First-principles data

Q: What does r2SCAN give for Cd15ZnSe16S16 (R3)?
A: The ρ_calc is 5.36 g/cc, the energy relative to competing phases is 87 meV atom⁻¹ and the energy of cohesion is 2.65 eV/atom.